Computed values

Task: estimate the r²SCAN result for the point defect Ni_Co (6-fold site) in LaCo4B in P6/mmm (with 4.17% nickel).
Answer: electronic DOS in a window of about ±0.4 eV centered on the Fermi energy 0.832 states/eV per atom, spin polarization near the Fermi level -60.23 %, total spin moment ms of the cell 21.9 μ_B and maximum local spin moment 1.906 μ_B